formula  symmetry  system  method  vacuum work function [eV]  experimental value
orthorhombic CuO₃Sr₂(001) surface  Immm, #71  6.3 Å slab  DFT-PBEsol  2.11  -
Mo(001) surface  -  9.4 Å slab  r2SCAN+rVV10  3.90  work function 4.4 eV (single crystal, (001) face)
TaMoC2  P-6m2  (11-20) surface, 5.9 Å film  DFT-r2SCAN  4.16  -
orthorhombic NiSi(001) surface  Pmmn, #59  18.7 Å slab  DFT-PBEsol  4.59  NiSi (Pnma): work function 4.82 eV